Computed values

Within DFT (r2SCAN), a (001) slab of ZnFeCr4O8 [F-43m, no. 216] is found to have an E_surf of 1.65 J m⁻².

Within hybrid DFT (HSE06), β-Ga2Se3 [Cc, no. 9] is found to have a calculated min. direct gap of 2.13 eV and a calculated fundamental gap including spin–orbit effects of 2.07 eV. In the lab, it shows a band gap of 1.98 eV (β, 300 K, electrical) and a band gap of 1.98 eV (β, 300 K, indirect, optical absorption).

Within DFT (r2SCAN), ScCoGa [Pnma] is found to have a net spin moment of 0.00 μB per atom.

Within DFT (r2SCAN), Sm2WC2 [P42/mnm] is found to have a cell volume per atom of 17.0 Å^3/atom.

Sc2CrZr3N6 [P2/m, no. 10] was studied in DFT (r2SCAN), where its maximum on-site magnetic moment equals 2.32 Bohr magnetons, its volume magnetization μ_0M equals 0.00 T, its spin polarization ratio at the Fermi energy (absolute value) equals 0.00 % and its energy gain of the FM state over the most stable alternative spin configuration equals -5.6 meV per magnetic atom.

Within r²SCAN+rVV10, Ta3MoS6 [P63/mcm, no. 193] is found to have a net spin moment of 0.00 μB per atom.

BaNiP [Cmce, no. 64] was studied in DFT (r2SCAN), where its shear modulus G equals 32 GPa and its elastic modulus equals 84 GPa.

K3Sr16Sm5SbAsS22 [Cm] was studied in r²SCAN+rVV10, where its heat of formation equals -2.31 eV atom⁻¹.